compound  symmetry  system  method  remark  result
trigonal Mo2Nb  P-3m1, trigonal  (10-10) face, 3.9 Å thin film  r²SCAN  -  work function Φ 4.21 eV
ScGe  Cmcm  -  GGA-PBE  doubtful: it includes the strain energy of another functional's geometry  enthalpy of formation -0.82 eV atom⁻¹
hexagonal NbSe2  P63/mmc, hexagonal  2D slab, 1 ML  r²SCAN  -  work function Φ 5.02 eV
monoclinic ordered W0.5Mo0.5Te2  Pm, monoclinic  2D slab, 2-layer slab  PBE+D3(BJ)  -  cleaving energy 0.59 J m-2
monoclinic ordered Sc0.5In0.5N  C2/m, monoclinic  neutral v_Sc, periodic cell with 32 atoms  GGA-PBEsol  -  average outward displacement of the defect's nearest neighbors 0.185 angstrom; greatest distance moved by any host atom 0.215 angstrom
triclinic SbAsP2  P1, triclinic  2D slab, 1 ML  PBE+D3(BJ)  doubtful  IP 3.83 eV
GdOF  R-3m  neutral Gd interstitial, 24-atom cell, from the pure elements  SevenNet-0 (machine-learned potential)  -  defect formation enthalpy ΔHf 6.00 eV
tetragonal WZrTe8  P422, tetragonal  -  GGA-PBE  -  single-crystal elastic constant C33 75.09 GPa; single-crystal elastic constant C44 12.27 GPa
ThRu2Ge2  I4/mmm  (100) surface, 6.4 Å film  r2SCAN+D3(BJ)+SOC  -  electronic DOS in a window of about ±0.2 eV centered on the Fermi energy 0.791 states/eV per atom
YCl  R-3m  -  r2SCAN+D3(BJ)  -  lattice constant a 3.734 angstrom; cell length c 27.79 angstrom; D_calc 3.692 g/cc; nearest-neighbor distance averaged over all atoms 2.761 angstrom; average interlayer spacing 9.264 angstrom
rhombohedral Rh2S3  R-3c, rhombohedral  (0001) face, 7.9 Å thin film  GGA-PBEsol  -  E_vac − E_CBM 4.98 eV
rhombohedral Zn3S2Se  R3m, rhombohedral  (11-20) face, 7.7 Å thin film  HSEsol  -  E_vac − E_CBM 3.19 eV